Computed values

Crystal  Case  Method  Mean polar displacement of the anions from their fluorite sites [Å]
polar orthorhombic (Pca21) ZrO2  (011) film, ε_xx = ε_yy = -3%  r2SCAN+rVV10  0.304